crystal  space group  method  result
cubic ScBaO3  Pm-3m  r2SCAN meta-GGA  maximum magnetic moment on an individual atom 0.34 Bohr magnetons; spontaneous magnetization 0.16 T; abs(P(EF)) 100 %; E(lowest non-FM order) − E(FM) 24 meV per magnetic atom
triclinic Sn2FeMgO6  P1  r2SCAN+U  maximum magnetic moment on an individual atom 3.42 Bohr magnetons; spontaneous magnetization 0.00 T; E(lowest non-FM order) − E(FM) -1 meV per magnetic atom